hydroxyl-covered (0001) face of alpha-Al2O3 bearing 15.3 bridged OH groups per square nanometre, surface Al atom (bonded to 5 O; 1.4 Å below the adsorbate-free surface's top heavy atom; one of 2 alike) beside reacted TaBr5 (turned into Br5HOTa (with OH from the slab, with no bond to the surface)), at a coverage of 0.73/nm²
functional: r2SCAN+rVV10
remark: other products may be lower
minimum bond distance r_min(Al–O): 1.78 Å
distance from Al to its farthest bonded O neighbor: 1.91 Å